Calculated properties

Formula; Space group; System; Functional; Remark; Gallium-69 hyperfine parameter along the principal axis of weakest coupling [MHz]; Middle principal value of A(⁶⁹Ga) by magnitude [MHz]; Gallium-69 hyperfine parameter along the principal axis of strongest coupling [MHz]
wurtzite GaN; P63mc; Cd on Ga's site next to Cd on Ga's site, charge -1, spin 1/2, about Cs symmetry, nucleus: Ga with 4 N at 1.92 to 1.96 Å, 4.59 Å from the atom with the most spin, mean of 2 alike; DFT-HSE06; the isotropic part lacks core polarization; -16.6; -18.9; -19.4